Simulation summary

Calculations on Pb_{Cd} in chalcopyrite CdGeAs2 [No. 122] (1 of 8 replaced) with r2SCAN yield a lattice constant a of 6.056 Å, a lattice parameter c of 11.30 Å, an average distance from the dopant site to its 4 nearest neighbors of 2.838 Å and a volume change per atom of 2.361 %.
With r2SCAN, we obtain for tetragonal As1 Hf1 Sc1 [No. 129] a lattice constant a of 3.995 Å, a lattice parameter c of 7.469 Å, a density ρ of 8.312 g cm⁻³, a mean nearest-neighbour distance of 2.785 Å and an average distance d_avg from As to the 9 nearest atoms of 2.863 Å.
Calculations on monoclinic ordered In0.75Al0.25Sb [No. 8] with r2SCAN yield a lattice constant a of 29.91 Å, a b-axis length of 4.567 Å and a lattice parameter c of 7.912 Å.
Calculations on a (11-20)-cut slab of Cu1 La2 Ni1 O6 (≈11-Å-thick layer) with PBEsol yield a lattice constant a of 5.351 Å, a b-axis length of 7.632 Å, a mean nearest-neighbour distance of 1.971 Å and a z_max − z_min of the atomic positions of 10.13 Å.
Calculations on Se_{Mg} in orthorhombic B4 Mg1 [No. 62] (1 of 8 replaced) with r2SCAN yield a lattice constant a of 5.500 Å, a b-axis length of 4.385 Å, a lattice parameter c of 7.532 Å, an average distance from the dopant site to its 5 nearest neighbors of 2.419 Å and a volume change per atom of 2.259 %.
Calculations on a (101) film of Ca3La4 (about 11 Å thick ({771} on the underlying cubic axes)) with PBEsol yield a lattice constant a of 3.713 Å, a b-axis length of 37.68 Å, a mean nearest-neighbour distance of 3.524 Å and a z_max − z_min of the atomic positions of 9.969 Å.
Calculations on YNi3Zn2 [Cmmm] with r2SCAN yield a lattice constant a of 5.042 Å, a b-axis length of 8.488 Å and a lattice parameter c of 4.020 Å.
With r2SCAN, we obtain for As_{Cu} in Cu3Au-type PdCu3 (dopant: As, 3.7%) a lattice constant a of 3.683 Å, an average distance from the dopant site to its 12 nearest neighbors of 2.633 Å and a volume change per atom of 0.896 %.
Calculations on I_{S} in triclinic Hg1 S2 Tl4 [No. 2] (1 of 10 replaced) with r2SCAN yield a lattice constant a of 4.052 Å, a b-axis length of 7.254 Å, a lattice parameter c of 8.827 Å, an average distance from the dopant site to its 6 nearest neighbors of 3.348 Å and a volume change per atom of 0.306 %.
With r2SCAN, we obtain for Li substituting for Na in Fr2NaTlCl6 [Fm-3m] (1 in 4) a lattice constant a of 10.70 Å, an average distance from the dopant site to its 6 nearest neighbors of 2.705 Å and a volume change per atom of -1.479 %.
Calculations on Zn_{Al} (next to 2 Ag and 10 Al) in cubic Ag1 Al7 [No. 225] (1 of 28 replaced) with r2SCAN yield a lattice constant a of 8.014 Å, an average distance from the dopant site to its 12 nearest neighbors of 2.825 Å and a volume change per atom of -0.209 %.
Calculations on Zn_{Au} (site 1 of 3) in triclinic Au3 O6 Sc1 [No. 2] (1 of 9 replaced) with r2SCAN yield a lattice constant a of 4.421 Å, a b-axis length of 5.740 Å, a lattice parameter c of 5.738 Å, an average distance from the dopant site to its 4 nearest neighbors of 1.977 Å and a volume change per atom of 0.357 %.
With PBEsol, we obtain for W_{Pu} in orthorhombic Na3 O4 Pu1 [No. 69] (1 of 4 replaced) a lattice constant a of 6.551 Å, a b-axis length of 9.568 Å, a lattice parameter c of 12.99 Å, an average distance from the dopant site to its 2 nearest neighbors of 1.887 Å and a volume change per atom of -2.300 %.
With r2SCAN, we obtain for Ti_{Hf} (3-fold site) in hexagonal ordered Hf2Se0.5S0.5 [No. 187] (1 of 16 replaced) a lattice constant a of 3.400 Å, a lattice parameter c of 11.94 Å, an average distance from the dopant site to its 3 nearest neighbors of 2.581 Å and a volume change per atom of -0.938 %.
With r2SCAN, we obtain for As substituting for Ge (site 2 of 2) in Ba4Ge2O [P21/m] (12.5% As) a lattice constant a of 7.906 Å, a b-axis length of 7.467 Å, a lattice parameter c of 8.501 Å, an average nearest-neighbor distance at the doped site of 2.694 Å and a volume change per atom of -0.018 %.
With r2SCAN, we obtain for cubic Co1 Ru1 V6 [No. 200] a lattice constant a of 4.685 Å.